Formula	Symmetry	Case	Functional	Remark	Result
4H-carborundum	-	point defect Er_Si, 1×10²⁰ cm⁻³ defects of charge -1 on quasi-cubic Si sites of the 4H lattice, ignoring scattering by free carriers	PBEsol (partly with r2SCAN force constants) + T-matrix and Boltzmann transport	the same calculation in r2SCAN missed its lab check on dopants that give free carriers; the defect's scattering is probably a little low; from a small supercell, whose images affect the defect strongly	in-plane (⊥ c) lattice thermal conductivity at room temperature 131 W/m·K; κL ∥ c at room temperature 114 W/m·K
ZnInGaO4 (IGZO)	R3m	point defect Ca_In, ordered cell, q = -1, no phonon-electron scattering, n_def = 1e20 cm⁻³, isotropic average	PBEsol (partly with r2SCAN force constants) + T-matrix and Boltzmann transport	the same calculation in r2SCAN missed its lab check on dopants that give free carriers; the defect's scattering is probably a little low; the real, disordered material conducts heat much less well	lattice thermal conductivity at room temperature with defect scattering from force-constant changes only 21.8 W/m·K